First-principles data

| compound | system | functional | remark | result |
|---|---|---|---|---|
| fluorinated α-Al2O3(0001), with 15.3 bridging F per nm² | etch step *AlF3 + HF(g) → *AlF3-F + H (on 1 O) (HF splitting its H-F bond), periodic slab with a lateral area of 1.37 nm² | r²SCAN+rVV10 | charges from the smooth valence density | Bader charge of the reacting O atom at the transition state -1.57 e; Bader charge of the reacting Al atom at the transition state 2.55 e; Bader charge of the reacting F atom at the transition state -0.77 e; Bader charge of the reacting H atom at the transition state 0.64 e |
| amorphous SiO2 with 4.1 OH/nm² | reaction O-H* + HfI4 → O-HfI3* + HI at a full inhibitor layer of acetic acid (bound by AcOH + OH* → C2H3O2* + H2O; 3.4 per nm²), lateral cell area: 1.45 nm² | r²SCAN+rVV10 | an unconfirmed saddle; one patch of a glass that a learned potential made; the slab has a lower form | Bader charge of the reacting O atom at the transition state -1.47 e; Bader charge of the reacting H atom at the transition state 0.65 e; Bader charge of the reacting Hf atom at the transition state 2.37 e; Bader charge of the reacting I atom at the transition state -0.63 e |
| amorphous HfO2 with 6.7 OH/nm² | reaction O-H* + SiMe3(NEt2) → O-SiMe3* + HNEt2 (SiMe3(NEt2) = (diethylamino)trimethylsilane), lateral cell area: 1.19 nm² | r²SCAN+rVV10 | one patch of a glass that a learned potential made; the saddle covers only part of the step | Bader charge of the reacting O atom at the transition state -1.39 e; Bader charge of the reacting H atom at the transition state 0.46 e; Bader charge of the reacting Si atom at the transition state 2.96 e; Bader charge of the reacting N atom at the transition state -1.28 e |